Simulation summary

Ru4Cu3NaO12 (Im-3) by PBE → formation energy per atom -0.9 eV atom⁻¹
HfRu3B (P4/mbm) by r²SCAN → rigidity modulus 134 GPa, tensile modulus 345 GPa
UBaRa2O6 (P2_1/c) by r²SCAN → magnetic moment 0.0 μ_B/atom
VCrMnO6 (P-1), element: Li by r2SCAN+U → average binding energy E_b of Li in the voids of the host lattice 3.76 eV atom⁻¹, average Li insertion potential vs. Li metal 3.76 V, ΔV/V_0 on Li insertion 2.9 %, moles of Li atoms taken up per mole of host formula units 0.5, energy above the convex hull of competing phases when fully loaded with lithium 33 meV atom⁻¹
CuKCs2F6 double perovskite by r2SCAN+rVV10 → calculated minimum direct band gap 2.33 eV
GdSc4N5 (C2/m) by r²SCAN → magnetic moment 0.7 μ_B/atom
MgRbIBr2 (P4/mbm) by r²SCAN → formation energy per atom -1.7 eV atom⁻¹
Cr2WMoO8 (P2) by r²SCAN (remark: the magnetic order is undecided) → site magnetic moment (max.) 2.45 μ_B, magnetization 0.00 T, FM stabilisation energy against the most favourable competing order -1 meV per magnetic atom
Al3Hf5 (P6_3/mcm) by r²SCAN → magnetic moment 0.1 μ_B/atom
Ca3Fe2O5 (P1) by r2SCAN+U → site magnetic moment (max.) 3.42 μ_B, magnetization 0.38 T, FM stabilisation energy against the most favourable competing order -9 meV per magnetic atom
BiCl3 (bismuth chloride) (R-3) by HSE06 → calculated minimum direct band gap 4.16 eV
TaOCl2 (C2/m) by r²SCAN → formation energy per atom -2.1 eV atom⁻¹; vs experiment: TaOCl2 (phase not stated): formation enthalpy = -188 kcal/mol